formula & symmetry & case & functional & remark & result & expt. \\
\hline
GaAlIn2S3Se & Pm & - & PBE+D3(BJ) & - & hole mass (harmonic mean over directions) 0.518 m_e & - \\
tetragonal scheelite bismuth orthovanadate & - & - & DFT-LDA & - & computed band gap 2.00 eV & - \\
MnWO4 & P2/c & (001) surface, 7.5 Å film & PBE+U & - & ionization potential 6.05 eV & - \\
cubic zinc telluride & - & - & DFT (PBE) & - & birefringence (extraordinary less ordinary index) 0.000 & - \\
ZnCdSeTe & R3m & Al_Zn, 25% Al & PBE+rVV10L & doubtful & net spin moment of the cell 0.000 μB; largest spin moment on one atom 0.000 μB & - \\
face-centered cubic iridium & - & Cu_Ir, 1 in 27 & PW91 & - & density of states within about 0.4 eV of the Fermi level 0.968 states/eV per atom & - \\
Zn3HgCd2Te6 & P3m1 & neutral Te_Zn (site 1 of 3), 36-atom cell & HSE06@PBE & - & computed widest gap near the Fermi level 0.943 eV; computed gap between filled and empty levels 0.943 eV & - \\
HgPb3SeTe3 & Amm2 & neutral v_Te (next to 2 Hg and 4 Pb), 32-atom cell, from the pure elements & r²SCAN+rVV10 & doubtful: it includes the strain energy of another functional's geometry & defect formation energy 1.90 eV & - \\
sphalerite zinc(II) selenide(110) surface & - & 8.0 Å film & PET-OMat-S+D3(BJ) (machine-learned potential) & - & surface energy 0.54 J/m² & surface energy 0.6 J/m² ((110) face, fracture energy, fracture experiments) \\
zinc-blende GaAs & F-43m & (110) surface, 4.0 Å film & PBE+D3(BJ) & - & computed band gap 1.47 eV & bulk GaAs (F-43m): band gap 1.42 eV (298 K, direct) \\
GaAl3Sb4 & P-43m & - & DFT (PBEsol) & - & volume 29.2 Å³ per atom & - \\
LiTaO3 (lithium metatantalate) & Cmcm & (010) facet, 15.1 Å film & DFT (PBEsol) & - & work function 5.39 eV & - \\